When Ta on Hf's site next to Zr on Hf's site in HfO2 (Pca21) (charge 0, spin 1/2, about C1 symmetry, nucleus: Hf with 7 O at 2.04 to 2.26 Å, 3.38 Å from the atom with the most spin) is calculated with DD-PBE0 on HSE06 geometries (remark: hardly checked against measurements for such a metal; the electron may be partly the host's own; the isotropic part lacks core polarization), the ¹⁷⁷Hf isotropic hyperfine parameter a_iso is 13.2 MHz and the axial part (A∥ − A_iso)/2 of the ¹⁷⁷Hf hyperfine tensor is -0.39 MHz.